DFT results

* Li2AgPSe2S2 [Fmm2]: DFT-r2SCAN E$_f$ -0.7 eV atom⁻¹
* ZnB2GeO6 [R-3]: r²SCAN+rVV10 E$_f$ -2.2 eV atom⁻¹
* AlSe [Pnnm]: DFT-PBEsol E$_f$ -0.6 eV atom⁻¹
* Mo$_2$PtPd$_3$ [Pmm2, orthorhombic]: DFT-r2SCAN E$_f$ -0.2 eV atom⁻¹